crystal; symmetry; case; functional; remark; electron affinity [eV]
WMoSeTe3; Pm; sheet, 3 layers; r²SCAN+rVV10; doubtful; 4.49